formula  system  functional  remark  transition-state destabilization relative to the clean surface, both energies referenced to the gas (positive = less stable) [eV]
reaction CH3CH2OH* → CH2CH2OH* + H* on Ru(0001) precovered with 2.9 TMM per nm²  1.02 nm² cell, tmm: trimethylenemethane  optB88-vdW//rev-vdW-DF2  the same calculation in rev-vdW-DF2 missed its lab check on clean surfaces' barriers; it binds differently on the clean surface  1.31
decomposition of CH3CH2I* to CH3CHI* + H* over Ir(111) in the presence of coadsorbed cyclopentadienyl (Cp) at 1.9 nm⁻²  periodic surface cell of 1.61 square nanometres  rev-vdW-DF2  this method missed its lab check on clean surfaces' barriers; the layer has a lower arrangement that the search missed; the clean surface's cell may differ in width; further bonds break past the saddle  0.46